## molybdenum mononitride (space group No. 62), carbon trapped by the molybdenum vacancy, C next to 1 N, host N displaced off the lattice sites
r²SCAN results
vibrational energy ħω of C in the fixed host (lowest of three modes): 53 meV
vibrational energy ħω of C in the fixed host (middle of three modes): 73 meV
vibrational energy ħω of C in the fixed host (highest of three modes): 135 meV